Computed values

* Co₆Mg₃AlSi₂ [Immm, #71]: HSE06 V/N 11 A^3/atom
* CaSc₄Pd₅ [P4/mmm, #123]: r2SCAN+D3(BJ)-ATM V/N 18 A^3/atom
* KNi₂Te₂ [Fmmm, #69]: PBEsol V/N 23 A^3/atom
* BiInTeS2 [Pm]: LDA V/N 26 A^3/atom